DFT results

formula & functional & remark & Cu vacancy formation energy [eV] & copper self-interstitial formation energy [eV] \\
\hline
Cu self-diffusion along the Σ13 (431)[-111] symmetric tilt grain boundary in fcc Cu & RPBE & the same calculation in r2SCAN missed its lab check & 0.13 & 0.13 \\